DFT results

IrPd3Ni4Si8 (space group Cm, No. 8), neutral nickel vacancy (VNi) (site 2 of 3), 32-atom supercell, elemental reference states / HSE06 (remark: doubtful: it includes the strain energy of another functional's geometry) / energy of formation: 2.32 eV
Sc12GaAl3 (space group P4/mmm), neutral Al vacancy (site 2 of 2), 32-atom cell, from the pure elements / PET-MAD-S 1.6 (machine-learned potential) / energy of formation: 2.87 eV
Cd4AsSe2I (space group I-42m, No. 121), neutral iodine vacancy (VI), 32-atom supercell, elemental reference states / LDA (remark: doubtful: it includes the strain energy of another functional's geometry) / energy of formation: 3.56 eV
La2CN3Cl (space group Cmmm, No. 65), neutral interstitial carbon (C(i)), 28-atom supercell, elemental reference states / PET-OMat-S (machine-learned potential) / energy of formation: 2.16 eV
Sc3Pd2Ge4 (space group C2/m, No. 12), neutral scandium vacancy (VSc) (13-fold site), 27-atom supercell, elemental reference states / HSE06 (remark: doubtful: it includes the strain energy of another functional's geometry) / energy of formation: 3.59 eV
Co2Pd (space group P-62m, No. 189), neutral palladium vacancy (VPd), Pd-rich environment, 36 atoms per supercell / MACE-MPA-0 (machine-learned potential) / energy of formation: 1.46 eV
In5P2AsSb2 (space group Cm), neutral In vacancy (next to 2 As and 2 P), 30-atom cell, from the pure elements / PBEsol (remark: doubtful: it includes the strain energy of another functional's geometry) / energy of formation: 3.50 eV
HfSn3O8 (space group Cm, No. 8), neutral oxygen vacancy (VO) (site 6 of 8), 36-atom supercell, elemental reference states / PBEsol / energy of formation: 3.94 eV
CaRhCu4 (space group F-43m, No. 216), neutral copper vacancy (VCu), 24-atom supercell, elemental reference states / MACE-MPA-0 (machine-learned potential) / energy of formation: 0.83 eV
Nb3Mo9Al4 (space group P-4m2, No. 115), neutral molybdenum on the aluminum site (MoAl) (next to 10 Mo and 2 Nb), 32-atom supercell, elemental reference states / PET-MAD-S 1.6 (machine-learned potential) / energy of formation: 1.45 eV
VPdNi4 (space group F-43m), neutral V vacancy, 24-atom cell, from the pure elements / PET-OMat-S (machine-learned potential) / energy of formation: 3.23 eV
ScPd5Sb (space group P4/mmm), neutral Sc-on-Pd antisite (10-fold site), 28-atom cell, from the pure elements / r2SCAN / energy of formation: 0.39 eV
SrHOI (space group P63mc, No. 186), neutral hydrogen vacancy (VH), 32-atom supercell, elemental reference states / PBEsol / energy of formation: 3.02 eV
PtNi5Al6 (space group Cmmm, No. 65), neutral nickel vacancy (VNi) (site 2 of 3), 36-atom supercell, elemental reference states / HSE06 (remark: doubtful: it includes the strain energy of another functional's geometry) / energy of formation: 1.17 eV
Mg2YAg (space group F-43m, No. 216), neutral silver vacancy (VAg), 32-atom supercell, elemental reference states / r2SCAN+SOC (remark: doubtful: it includes the strain energy of another functional's geometry) / energy of formation: 1.78 eV
K4RuN6O12 (space group R-3, No. 148), neutral interstitial ruthenium (Ru(i)), 46-atom supercell, elemental reference states / MACE-MPA-0 (machine-learned potential) / energy of formation: 1.86 eV